First-principles data

Compound & Case & Method & Remark & Result \\
\hline
a 5-layer stack of WS2 in AbA BaB CbC BcB CbC stacking & sites lettered from the bottom, anions in capitals & rev-vdW-DF2 with spin-orbit coupling & not checked against measurements & conduction band minimum relative to the vacuum above (at 0.53 of the way from Γ to K) -4.356 eV; share of the conduction band minimum on layer 1 from the bottom 4 %; share of the conduction band minimum on layer 2 from the bottom 22 %; share of the conduction band minimum on layer 3 from the bottom 45 %; share of the conduction band minimum on layer 4 from the bottom 18 %; share of the conduction band minimum on layer 5 from the bottom 12 % \\
5-layer stack of WSe2 in AbA CaC AbA BcB CbC stacking & stacking notation starts at the bottom, capitals mark anions & r2SCAN+rVV10 & not checked against measurements & conduction band minimum relative to the vacuum above (at 0.53 of the way from Γ to K) -3.868 eV; share of the conduction band minimum on layer 1 from the bottom 12 %; share of the conduction band minimum on layer 2 from the bottom 38 %; share of the conduction band minimum on layer 3 from the bottom 30 %; share of the conduction band minimum on layer 4 from the bottom 15 %; share of the conduction band minimum on layer 5 from the bottom 5 % \\
5-layer stack of BN in Ab Bc Ab Ba Ab stacking & stacking notation starts at the bottom, capitals mark anions & HSE06 on r2SCAN+rVV10 geometries & not checked against measurements & conduction band minimum relative to the vacuum above (at M) -1.001 eV; share of the conduction band minimum on layer 1 from the bottom 2 %; share of the conduction band minimum on layer 2 from the bottom 23 %; share of the conduction band minimum on layer 3 from the bottom 33 %; share of the conduction band minimum on layer 4 from the bottom 32 %; share of the conduction band minimum on layer 5 from the bottom 10 % \\
5-layer stack of MoS2 in AbA BcB CaC AcA CaC stacking & stacking notation starts at the bottom, capitals mark anions & rev-vdW-DF2 with spin-orbit coupling & not checked against measurements & conduction band minimum relative to the vacuum above (at 0.53 of the way from Γ to K) -4.638 eV; share of the conduction band minimum on layer 1 from the bottom 25 %; share of the conduction band minimum on layer 2 from the bottom 34 %; share of the conduction band minimum on layer 3 from the bottom 24 %; share of the conduction band minimum on layer 4 from the bottom 12 %; share of the conduction band minimum on layer 5 from the bottom 4 % \\